First-principles data

Crystal & Space group & Method & Result \\
\hline
CuZnP$_{4}$O$_{12}$ & C2/c, no. 15 & r2SCAN meta-GGA & elastic constant (C46) -1.7 GPa \\
Y12Co6Ag & Im-3 & r2SCAN meta-GGA & elastic constant (C11) 73.7 GPa; elastic constant (C12) 36.0 GPa; elastic constant (C44) 27.6 GPa \\
Na2Ba6Ru2V2O17 & P63/mmc & r2SCAN meta-GGA & elastic constant (C11) 131 GPa; elastic constant (C12) 53.2 GPa; elastic constant (C13) 45.5 GPa; elastic constant (C33) 167 GPa; elastic constant (C44) 34.8 GPa \\
TlMnF$_{4}$·H$_{2}$O & C2/c, no. 15 & r2SCAN+U & elastic constant (C44) 7.1 GPa; elastic constant (C55) 17.3 GPa; elastic constant (C66) 15.8 GPa; elastic constant (C15) 16.4 GPa; elastic constant (C25) 1.3 GPa; elastic constant (C35) 8.4 GPa \\
C14H18N2Ni2O14 & P-1 & r2SCAN+U+rVV10 & elastic constant (C11) 92.1 GPa; elastic constant (C12) 31.8 GPa; elastic constant (C13) 31.4 GPa; elastic constant (C22) 38.2 GPa; elastic constant (C23) 31.1 GPa; elastic constant (C33) 44.3 GPa \\
K2PuCl6 & P-1 & r2SCAN+rVV10 & elastic constant (C11) 25.5 GPa; elastic constant (C12) 9.0 GPa; elastic constant (C13) 11.0 GPa; elastic constant (C22) 23.1 GPa; elastic constant (C23) 10.8 GPa; elastic constant (C33) 22.2 GPa \\
YZn$_{6}$Ga$_{6}$ & Immm, no. 71 & r2SCAN meta-GGA & elastic constant (C11) 88.1 GPa; elastic constant (C12) 62.2 GPa; elastic constant (C13) 59.1 GPa; elastic constant (C22) 132 GPa; elastic constant (C23) 65.9 GPa; elastic constant (C33) 114 GPa \\
Pd$_{5}$Cu$_{2}$Sb & I4/mmm, no. 139 & r2SCAN meta-GGA & elastic constant (C11) 231 GPa; elastic constant (C12) 125 GPa; elastic constant (C13) 153 GPa; elastic constant (C33) 192 GPa; elastic constant (C44) 72.7 GPa; elastic constant (C66) 43.4 GPa \\